formula & space group & method & result \\
\hline
silver hafnium chloride Ag3HfCl8 & C222 & r2SCAN+rVV10 & states at Fermi level with spin-orbit coupling 0.37 per eV per atom \\
Ta2Ru3Zn & P4/mmm & r2SCAN & states at Fermi level with spin-orbit coupling 0.28 per eV per atom; cohesive energy with spin-orbit coupling 6.27 eV/atom \\
Ag3CeI2Br6 & C2/m & r2SCAN+rVV10 & states at Fermi level with spin-orbit coupling 0.62 per eV per atom \\
intermetallic Ba2In2Bi5 & P4/mmm & r2SCAN+rVV10 & states at Fermi level with spin-orbit coupling 0.64 per eV per atom \\
intermetallic Ca4AuIn3 & P4/mmm & r2SCAN & states at Fermi level with spin-orbit coupling 0.48 per eV per atom \\
Ca2Rh3Sb & R-3m & r2SCAN & states at Fermi level with spin-orbit coupling 0.53 per eV per atom \\
intermetallic Sr5Au4Sn & P4/mmm & r2SCAN & states at Fermi level with spin-orbit coupling 0.61 per eV per atom \\
Co2Pt & C2/m & r2SCAN & states at Fermi level with spin-orbit coupling 0.79 per eV per atom; cohesive energy with spin-orbit coupling 4.87 eV/atom \\